tetragonal SrTiO3 in I4/mcm, Al on Ti's site next to interstitial H, charge +1, spin 1/2, about C1 symmetry, nucleus: H with 1 O at 0.97 Å and 2 Sr at 2.44 to 2.46 Å, part of the defect, 2.55 Å from the atom with the most spin | HSE06 (remark: some of the distortion may be the host's own) | eigenvalue of A(¹H) closest to zero: -1.09 MHz | middle principal ¹H HFC value by magnitude: -6.42 MHz | largest-magnitude principal value of the ¹H hyperfine tensor: 9.97 MHz
zinc-blende GaP, H-Cd pair ($\mathrm{H_{i}}$–$\mathrm{Cd_{Ga}}$), charge -1, spin 1/2, about C3v symmetry, nucleus: H with 1 P at 1.51 Å, part of the defect and with the most spin | HSE06 (remark: this charge is never the stable one) | eigenvalue of A(¹H) closest to zero: 315 MHz | middle principal ¹H HFC value by magnitude: 315 MHz | largest-magnitude principal value of the ¹H hyperfine tensor: 318 MHz
HfO2 in Pca21, Y on Hf's site next to interstitial H, charge +1, spin 1/2, about C1 symmetry, nucleus: H with 1 O at 0.97 Å, 2 Hf at 2.42 Å and 1 Y at 2.75 Å, part of the defect, 2.98 Å from the atom with the most spin | HSE06 (remark: the electron may be partly the host's own) | eigenvalue of A(¹H) closest to zero: -1.44 MHz | middle principal ¹H HFC value by magnitude: -3.37 MHz | largest-magnitude principal value of the ¹H hyperfine tensor: 4.60 MHz
2H-AlN, H-Zn pair ($\mathrm{H_{i}}$–$\mathrm{Zn_{Al}}$), charge +1, spin 1/2, about Cs symmetry, nucleus: H with 1 N at 1.01 Å and 1 Zn at 1.85 Å, part of the defect, 2.64 Å from the atom with the most spin | HSE06 | eigenvalue of A(¹H) closest to zero: 0.18 MHz | middle principal ¹H HFC value by magnitude: 1.26 MHz | largest-magnitude principal value of the ¹H hyperfine tensor: 6.04 MHz
C-type Y$_2$O$_3$, H-Al pair ($\mathrm{H_{i}}$–$\mathrm{Al_{Y}}$), charge +2, spin 1/2, on the Y site with 6 O at a mean 2.28 Å, about C1 symmetry, nucleus: H with 1 O at 0.98 Å and 2 Y at 2.74 Å, part of the defect, 3.6 Å from the atom with the most spin | HSE06 | eigenvalue of A(¹H) closest to zero: -1.57 MHz | middle principal ¹H HFC value by magnitude: -2.17 MHz | largest-magnitude principal value of the ¹H hyperfine tensor: 2.75 MHz
HfSiO4 in I41/amd, Ti on Hf's site next to interstitial H, charge 0, spin 1/2, about C1 symmetry, nucleus: H with 1 O at 0.98 Å, part of the defect, 2.42 Å from the atom with the most spin | HSE06 | eigenvalue of A(¹H) closest to zero: -3.55 MHz | middle principal ¹H HFC value by magnitude: -4.58 MHz | largest-magnitude principal value of the ¹H hyperfine tensor: 13.9 MHz